Simulation summary

* Sr₂AlTe₄ [P2₁/m]: PBEsol energy of formation -1.1 eV per atom
* Ga₂S₂Te [Cc]: r2SCAN+D4 energy of formation -0.7 eV per atom
* Sr₄GaBi [C2/c]: PBEsol energy of formation -0.5 eV per atom
* ScAl2B3N6 [P31m]: PBEsol energy of formation -1.0 eV per atom
* ScHfNi [Pnma]: PET-OMat-S (machine-learned potential) energy of formation -0.4 eV per atom
* Nb₄AlB [P4/mcc]: HSE06 (remark: doubtful: it includes the strain energy of another functional's geometry) energy of formation -0.5 eV per atom
* Ni2CuAl3 [P4/mmm]: HSE06 (remark: doubtful: it includes the strain energy of another functional's geometry) energy of formation -0.6 eV per atom
* BaYAuTe₃ [Cmcm]: r2SCAN energy of formation -1.5 eV per atom
* CaTl₂PbBr₆ [R3]: TPSS energy of formation -1.3 eV per atom
* CsRb₃Sc₄S₈ [R3m]: PBEsol energy of formation -1.8 eV per atom
* In₄Fe₃RuGa₄ [Imm2]: PBEsol energy of formation 0.1 eV per atom
* Ir₇NiGe₄ [C2/m]: N12 (remark: doubtful: it includes the strain energy of another functional's geometry) energy of formation -0.2 eV per atom
* Ag2In [Cmcm]: OFR2 (remark: doubtful: it includes the strain energy of another functional's geometry) energy of formation -0.1 eV per atom
* CsRbLa₂O₄ [P6̄m2]: N12 (remark: doubtful: it includes the strain energy of another functional's geometry) energy of formation -2.6 eV per atom
* Mg₈In₃ [C2/m]: LDA (remark: doubtful: it includes the strain energy of another functional's geometry) energy of formation -0.1 eV per atom
* Rb₂LiLuCl₆ [Fm3̄m]: optB88-vdW (remark: doubtful: it includes the strain energy of another functional's geometry) energy of formation -2.5 eV per atom
* beta-molybdenum digermanide: HSE06 (remark: doubtful: it includes the strain energy of another functional's geometry) energy of formation -0.2 eV per atom
* Al4InGa3N8 [Cm]: SevenNet-l3i5+D3(BJ) (machine-learned potential) energy of formation -1.0 eV per atom
* BaPdIn [C2/m]: PBEsol energy of formation -0.6 eV per atom
* ZrTi₂In₅ [I4/mmm]: LDA (remark: doubtful: it includes the strain energy of another functional's geometry) energy of formation -0.3 eV per atom
* Mn₄Fe₂PtNi₃ [P4mm]: PET-OMat-S (machine-learned potential) energy of formation 0.0 eV per atom
* TiReMoS3Se3 [Cm]: rVV10 energy of formation -0.8 eV per atom
* Ni₇In₃ [C2/m]: HSE06 (remark: doubtful: it includes the strain energy of another functional's geometry) energy of formation -0.1 eV per atom
* TaIr₂Cu [I4/mmm]: HSE06 (remark: doubtful: it includes the strain energy of another functional's geometry) energy of formation -0.6 eV per atom